Simulation summary

* Zn23Be9O32 (P-4), treated as non-magnetic: HSE calculated E_gap 3.48 eV